- ScYLi2Se4 in P2/m, neutral lithium monovacancy (site 1 of 2), 32-atom supercell, elemental reference states: SCAN+rVV10 (remark: doubtful: it includes the strain energy of another functional's geometry) defect formation enthalpy ΔHf 3.20 eV
- ZnNiRhSc in F-43m, neutral scandium antisite on the zinc site, 32-atom supercell, elemental reference states: r2SCAN+rVV10 defect formation enthalpy ΔHf -0.18 eV
- W2Nb2STe7 in P3m1, neutral lithium at an interstitial site, 36-atom supercell, elemental reference states: DFT-LDA (remark: doubtful: it includes the strain energy of another functional's geometry) defect formation enthalpy ΔHf -1.49 eV
- Ti5Mg in P-6m2, neutral titanium monovacancy (site 3 of 3), 24-atom simulation cell, Ti-rich chemical potentials: DFT-LDA (remark: doubtful: it includes the strain energy of another functional's geometry) defect formation enthalpy ΔHf 2.10 eV
- L12 lanthanum tristannide in Pm-3m, neutral tin monovacancy, 32-atom simulation cell, Sn-rich chemical potentials: DFT (PBEsol) defect formation enthalpy ΔHf 0.91 eV
- PtHfSr2O6 in C2/m, neutral interstitial platinum, 30-atom supercell, elemental reference states: r2SCAN+D3(BJ) defect formation enthalpy ΔHf 5.84 eV
- CaCs4F5 in I4/m, neutral fluorine monovacancy (next to 2 Ca), 30-atom supercell, elemental reference states: DFT-LDA (remark: doubtful: it includes the strain energy of another functional's geometry) defect formation enthalpy ΔHf 6.94 eV
- HfSe in P6_3/mmc, neutral selenium monovacancy, 36-atom simulation cell, Se-rich chemical potentials: r2SCAN meta-GGA defect formation enthalpy ΔHf 3.93 eV
- inverse spinel nickel manganite in Imma, neutral oxygen monovacancy (next to 2 Mn and 2 Ni), 28-atom supercell, elemental reference states: r2SCAN meta-GGA defect formation enthalpy ΔHf 3.81 eV
- EuPtSi in P213, neutral Pt vacancy, 24-atom cell, from the pure elements: r2SCAN meta-GGA defect formation enthalpy ΔHf 3.42 eV
- Zn3CdS3Se in Cm, neutral oxygen at an interstitial site, 32-atom supercell, elemental reference states: r2SCAN meta-GGA defect formation enthalpy ΔHf 0.17 eV
- Cs3RbAg2Bi2 in Pm, neutral Ag vacancy, 32-atom cell, from the pure elements: DFT (PBEsol) defect formation enthalpy ΔHf 0.72 eV